Simulation summary

formula & space group & method & net moment [μB per atom] \\
\hline
Zn₃Ni₂Co & Cmmm & r²SCAN & 0.24 \\
MnSbS2 & R-3m & r²SCAN & 1.01 \\